DFT results

At the optB86b-vdW level, a neutral Ir vacancy in SrCaIr2Si2 (space group P4mm) (24-atom cell, from the pure elements) (remark: doubtful: it includes the strain energy of another functional's geometry) shows an energy of formation of 2.34 eV. According to DFT (LDA), a neutral selenium antisite on the sulfur site (Se_S) (site 1 of 3) in monoclinic S3SeSnZr (space group Cm) (36-atom cell, from the pure elements) (remark: doubtful: it includes the strain energy of another functional's geometry) has an energy of formation of 0.30 eV. At the vdW-DF2 level, a neutral gallium vacancy defect (Vac_Ga) in cubic YGaF6 (yttrium gallium fluoride) (space group Fm-3m) (32-atom cell, from the pure elements) (remark: doubtful: it includes the strain energy of another functional's geometry) shows an energy of formation of 13.50 eV. According to DFT-r2SCAN, a neutral Ga interstitial in YCo3Ga2 (space group P6/mmm) (36-atom cell, from the pure elements) (remark: doubtful) has an energy of formation of 1.12 eV. According to DFT-r2SCAN, a neutral antimony antisite on the cobalt site (Sb_Co) in inverse Heusler CoMn2Sb (32-atom cell, from the pure elements) (remark: doubtful: the run may have ended in a false, metastable or unconverged electronic or spin state) has an energy of formation of 2.67 eV. According to DFT-HSE06, a neutral tin antisite on the hafnium site (Sn_Hf) in hexagonal HfPdSn intermetallic (space group P6_3mc) (36-atom cell, from the pure elements) (remark: doubtful: it includes the strain energy of another functional's geometry) has an energy of formation of 2.42 eV. According to PBEsol+D3, a neutral aluminum vacancy defect (Vac_Al) (site 1 of 4) in triclinic Al4AsIn2Sb5 (space group P1) (24-atom cell, from the pure elements) (remark: doubtful: it includes the strain energy of another functional's geometry) has an energy of formation of 2.81 eV. According to DFT-r2SCAN, a neutral Ag vacancy in Mg4Pt2Ag (space group R-3m) (28-atom cell, from the pure elements) has an energy of formation of 0.63 eV. At the vdW-DF3-opt1 level, a neutral hafnium vacancy defect (Vac_Hf) (site 3 of 3) in monoclinic C3Hf5Sn2 (space group C2/m) (30-atom cell, from the pure elements) (remark: doubtful: it includes the strain energy of another functional's geometry) shows an energy of formation of 4.78 eV. At the DFT-r2SCAN level, a neutral Se-on-Te antisite (site 2 of 4) in Cd6ZnSe3Te4 (space group P1) (28-atom cell, from the pure elements) shows an energy of formation of -0.41 eV. At the DFT-PBEsol level, a neutral Co-on-Ge antisite in Ba3Co4Ge4 (space group I-43m) (33-atom cell, from the pure elements) shows an energy of formation of 2.53 eV. At the DFT-r2SCAN level, a neutral copper antisite on the sulfur site (Cu_S) (next to 4 Sc) in cubic Sc5CuS8 (scandium copper sulfide) (space group F-43m) (28-atom cell, from the pure elements) shows an energy of formation of 5.67 eV. At the DFT (LDA) level, a neutral tin vacancy defect (Vac_Sn) in monoclinic Cu2SeSnTe3Zn (space group Cm) (32-atom cell, from the pure elements) (remark: doubtful: it includes the strain energy of another functional's geometry) shows an energy of formation of 2.33 eV. At the DFT-r2SCAN level, a neutral molybdenum vacancy defect (Va_Mo) in tetragonal V6MoFe intermetallic (space group P4/mmm) (32-atom cell, from the pure elements) shows an energy of formation of 3.77 eV. At the DFT-r2SCAN level, a neutral silicon vacancy defect (Va_Si) (next to 2 Si, 4 Ta and 2 V) in monoclinic TiTa2VSi8 (titanium tantalum vanadium silicide) (space group C2) (36-atom cell, from the pure elements) shows an energy of formation of -0.87 eV. According to DFT-HSE06, a neutral Sn vacancy (9-fold site) in LaRhSn3 (space group I4mm) (25-atom cell, from the pure elements) (remark: doubtful: it includes the strain energy of another functional's geometry) has an energy of formation of 1.67 eV. At the DFT-PBEsol level, a neutral V vacancy (next to 4 Cr and 4 Mo) in V4MoCr3 (space group Pmmm) (32-atom cell, from the pure elements) shows an energy of formation of 3.58 eV. According to DFT (LDA), a neutral hafnium vacancy defect (Va_Hf) in cubic HfZrV4 intermetallic (space group F-43m) (24-atom cell, from the pure elements) (remark: doubtful: it includes the strain energy of another functional's geometry) has an energy of formation of 3.45 eV. At the DFT-HSE06 level, a neutral S vacancy (next to 3 Cd and 1 Zn) in Cd2HgZnS4 (space group P1) (32-atom cell, from the pure elements) (remark: doubtful: it includes the strain energy of another functional's geometry) shows an energy of formation of 2.57 eV. According to r²SCAN+rVV10, a neutral nickel antisite on the ruthenium site (Ni_Ru) (site 2 of 3) in triclinic Nb2Ru3Ni3Al4 intermetallic (space group P1) (36-atom cell, from the pure elements) has an energy of formation of 0.70 eV. According to HSE06+D3(BJ), a neutral antimony vacancy defect (Vac_Sb) (next to 2 S and 4 Te) in triclinic S2Sb6Te7 (space group P-1) (30-atom cell, from the pure elements) (remark: doubtful: it includes the strain energy of another functional's geometry) has an energy of formation of 1.77 eV. At the DFT-HSE06 level, a neutral tantalum antisite on the niobium site (Ta_Nb) in tetragonal Ta2NbSb (tantalum niobium antimonide) (space group P4_2/mmc) (32-atom cell, from the pure elements) (remark: doubtful: it includes the strain energy of another functional's geometry) shows an energy of formation of 0.26 eV. At the DFT-r2SCAN level, a neutral palladium vacancy defect (Vac_Pd) in cubic WPd12 intermetallic (space group Im-3) (26-atom cell, W-rich) shows an energy of formation of 1.37 eV. At the MACE-MPA-0 (machine-learned potential) level, a neutral silicon antisite on the iron site (Si_Fe) in tetragonal CaFeNiSi2 (calcium iron nickel silicide) (space group I-4m2) (45-atom cell, from the pure elements) shows an energy of formation of 0.54 eV.